crystal & space group & case & theory & remark & surface energy [J/m2] & experiment \\
\hline
thortveitite (Sc$_{2}$Si$_{2}$O$_{7}$) & No. 12 & (110) surface, 5.0-Å-thick slab & CHGNet 0.3.0+D3(BJ) (machine-learned potential) & - & 0.99 & - \\
δ-TiH2 & Fm-3m & (111) surface, 5.1 Å film & PW91 & doubtful: it includes the strain energy of another functional's geometry & 1.26 & - \\
matlockite-type SrFCl(100) surface & No. 129 & 8.3-Å-thick slab & vdW-DF2 & doubtful: it includes the strain energy of another functional's geometry & 0.62 & - \\
CuNaCl$_{2}$(11$\bar{2}$0) surface & No. 156 & 4.1-Å-thick slab & r2SCAN+D3(BJ) & - & 0.21 & - \\
SnPb$_{2}$S$_{2}$Se(010) surface & No. 8 & 4.3-Å-thick slab & SevenNet-0 (machine-learned potential) & - & 0.12 & - \\
zinc blende GaSb(110) surface & - & 13.2-Å-thick slab & revPBE & doubtful: it includes the strain energy of another functional's geometry & 0.36 & - \\
ordered CoGe$_{0.5}$Si$_{0.5}$(001) surface & No. 4 & 13.5-Å-thick slab & PBEsol & - & 2.23 & - \\
rock salt ZrN(001) surface & No. 225 & 11.4-Å-thick slab & PBEsol & - & 1.60 & - \\
AlNiY(10$\bar{1}$0) surface & No. 189 & 6.0-Å-thick slab & WC & doubtful: it includes the strain energy of another functional's geometry & 1.77 & - \\
Zn$_{2}$CdTe$_{3}$(11$\bar{2}$0) surface & No. 156 & 4.5-Å-thick slab & CHGNet 0.3.0 (machine-learned potential) & - & 0.07 & - \\
ordered InP$_{0.5}$As$_{0.5}$(11$\bar{2}$0) surface & No. 160 & 4.3-Å-thick slab & PBE+D4 & doubtful: it includes the strain energy of another functional's geometry & 0.59 & - \\
galena (PbS) & - & (001) surface, 17.5-Å-thick slab & MACE-MPA-0 (machine-learned potential) & - & 0.16 & - \\
SnHgN$_{2}$(11$\bar{2}$0) surface & No. 160 & 3.6-Å-thick slab & PBEsol & - & 0.71 & - \\
FeB-type YNi & Pnma & (001) surface, 8.2 Å film & PBEsol & doubtful: it includes the strain energy of another functional's geometry & 1.43 & - \\
MnCoFe$_{2}$(110) surface & No. 123 & 7.8-Å-thick slab & PBE & doubtful: it includes the strain energy of another functional's geometry & 2.49 & - \\
Na$_{2}$TeO$_{3}$(100) surface & No. 28 & 15.9-Å-thick slab & PET-OMAD-S (machine-learned potential) & - & 0.39 & - \\
MgTe & P6422 & (10-10) surface, 6.5 Å film & r2SCAN & - & 0.39 & - \\
FeSi-type RuSi(001) surface & No. 198 & 9.5-Å-thick slab & PBE & - & 2.11 & - \\
Sn$_{3}$Sc(0001) surface & No. 194 & 8.4-Å-thick slab & PBEsol & - & 0.47 & - \\
Ti3Sn2Sb2 & C2/m & (001) surface, 5.4 Å film & SevenNet-l3i5 (machine-learned potential) & - & 0.53 & - \\
ε-FeSi & P213 & (001) surface, 8.8 Å film & PBE & doubtful: it includes the strain energy of another functional's geometry & 2.41 & - \\
L12 Au$_{3}$Pt(111) surface & No. 221 & 4.7-Å-thick slab & PBEsol & - & 1.25 & - \\
CuInTe2 & P3m1 & (11-20) surface, 4.4 Å film & RPBE & doubtful: it includes the strain energy of another functional's geometry & 0.09 & - \\
Ag & Fm-3m & (111) surface, 4.8 Å film & WC & doubtful: it includes the strain energy of another functional's geometry & 1.00 & Ag (Fm-3m): mean surface energy 1.14 J/m² \\